First-principles data

| crystal | symmetry | system | theory | theoretical band gap [eV] |
|---|---|---|---|---|
| C4H8I4Sn | P-421c | at 3 GPa | HSE06+D3(BJ) | 4.0 |